Crystal	Space group	Case	Theory	m$_{h}$* (harmonic average over directions) [m_0]
ordered ZnS$_{0.5}$Se$_{0.5}$	P3m1, no. 156	-	vdW-DF-C09	0.381
ordered InGa$_{0.5}$Al$_{0.5}$S$_{3}$	Cm, no. 8	under biaxial strain of +3% in the (010) plane	PBE+D3(BJ)	0.735